Simulation summary

Calculations on the cubic ZnGa2O4(111)/hexagonal MoTe2(0001) interface with r2SCAN+rVV10 with HSE06 band edges yield a valence band step from MoTe2 to ZnGa2O4 of -0.854 eV and a conduction band step from MoTe2 to ZnGa2O4 of 2.36 eV.

With r2SCAN+rVV10 with HSE06 band edges, we obtain for the matlockite-type NdOCl(001)/cubic Si(100) interface, coincidence cell 4 (remark: 4f levels left out) a valence band step from Si to NdOCl of -2.94 eV and a conduction band step from Si to NdOCl of 1.89 eV.

With r2SCAN+rVV10 with HSE06 band edges, we obtain for the tetragonal Si3Ge(110) [diamond structure (100)]/cubic RbBr(100) interface a valence band step from RbBr to Si3Ge of 2.57 eV and a conduction band step from RbBr to Si3Ge of -1.96 eV.

Calculations on the orthorhombic SrV2O6(100)/hexagonal MoTe2(0001) interface with r2SCAN+rVV10 with HSE06 band edges yield a valence band step from MoTe2 to SrV2O6 of -3.45 eV and a conduction band step from MoTe2 to SrV2O6 of -0.454 eV.

Calculations on R-3 ZnSnF6(01-12) on C2/c Nb2O5(100) with r2SCAN+rVV10 with HSE06 band edges yield a valence band step from Nb2O5 to ZnSnF6 of -1.69 eV and a conduction band step from Nb2O5 to ZnSnF6 of 0.532 eV.

Calculations on the cubic AlAs(110)/cubic Si(110) interface with r2SCAN+rVV10 with HSE06 band edges yield a valence band step from Si to AlAs of -0.554 eV and a conduction band step from Si to AlAs of 0.310 eV.

Calculations on the hexagonal ZnS(10-10) [4H polytype]/zinc-blende BN(110) interface with r2SCAN+rVV10 with HSE06 band edges yield a valence band step from BN to ZnS of 1.20 eV and a conduction band step from BN to ZnS of -1.15 eV.

Calculations on the hexagonal BaAgP(0001)/monoclinic BiO2(111) interface with r2SCAN+rVV10 with HSE06 band edges yield a valence band step from BiO2 to BaAgP of 1.61 eV and a conduction band step from BiO2 to BaAgP of 0.0357 eV.